First-principles data

the reaction cyclo[C(CH2CH3)CH2CH2CHCH]* → EtCpH* + H* on Ru(10-11) (EtCpH: 1-ethylcyclopentadiene) was studied in harmonic transition-state theory on r²SCAN+rVV10//rev-vdW-DF2 (remark: the same calculation in rev-vdW-DF2 missed its lab check on barriers), where its log10 of the forward rate constant in s⁻¹ (200 °C) equals 12.6, its log10 of the forward rate constant in s⁻¹ (300 °C) equals 12.7, its log10 of the forward rate constant in s⁻¹ (400 °C) equals 12.8 and its log10 of the backward rate constant in s⁻¹ (300 °C, per site at unit coverages) equals 5.3.
MoCl5* + Al* -> MoCl4* + AlCl* on Mo (110) was studied in harmonic transition-state theory on RPBE//rev-vdW-DF2 (remark: close to its periodic image, so may depend on the cell's size; only an estimate, as no saddle converged; further bonds break past the saddle), where its log10 of the forward rate constant in s⁻¹ (200 °C, per site at unit coverages) equals 7.6, its log10 of the forward rate constant in s⁻¹ (300 °C, per site at unit coverages) equals 8.5, its log10 of the forward rate constant in s⁻¹ (400 °C, per site at unit coverages) equals 9.1 and its log10 of the backward rate constant in s⁻¹ (300 °C, per site at unit coverages) equals -4.7.